DFT results

amorphous Ga-Zn oxide (Ga:Zn = 1:5), O atom (bonded to 1 Ga and 2 Zn; 3.63 Å from the defect) at an O vacancy holding one H (charge +1; as H on metal; the missing O was bonded to 1 Ga and 3 Zn; nearest metals Ga at 1.7 Å, Zn at 2.0 Å, Zn at 2.3 Å, Zn at 2.4 Å and Zn at 3.4 Å) by DFT (r2SCAN) (remark: such values missed their lab check; a learned potential made the glass) → quadrupole coupling C_Q of ¹⁷O 5.05 MHz, field-gradient asymmetry η 0.66
amorphous In-Zn oxide (In:Zn = 1:2), O atom (bonded to 1 In and 3 Zn; 2.83 Å from the defect) at an O vacancy holding one H (charge -1; as H on metal; the missing O was bonded to 3 In and 1 Zn; nearest metals In at 2.2 Å, In at 2.2 Å, Zn at 2.3 Å, In at 2.3 Å and In at 3.1 Å) by DFT (r2SCAN) (remark: such values missed their lab check; a learned potential made the glass; it may ionize in a larger cell; metals trap two of the electrons, and in HSE06 such forms are almost never as stable as charge +1) → quadrupole coupling C_Q of ¹⁷O 1.27 MHz, field-gradient asymmetry η 0.78